[HSE06] PtGeS (Pca2₁, no. 29): calculated energy gap = 1.37 eV
[HSEsol+SOC] bismuth diselenide (C2/m, no. 12), 2D slab, 1 layer: calculated energy gap = 1.35 eV
[HSE06] Sc₄Pd₂NiZn (112̄0) surface (R3̄m, no. 166), 11.5 Å film: calculated energy gap = 0.00 eV
[LDA] In₈AlGaAs₁₀ (Cm, no. 8): calculated energy gap = 0.00 eV
[LDA] ordered Cd₀.₈Hg₀.₂Se (100) surface (I4̄m2, no. 119), 4.3 Å film: calculated energy gap = 1.85 eV
[HSE06] TbScGe (I4/mmm, no. 139): calculated energy gap = 0.00 eV
[HISS] Cd₃Zn₂S₂Te₃ (100) surface (Imm2, no. 44), 6.4 Å film: calculated energy gap = 2.11 eV
[HSE06] MoIr3Al2 (P4/mmm), (110) surface, 8.1 Å film: calculated energy gap = 0.00 eV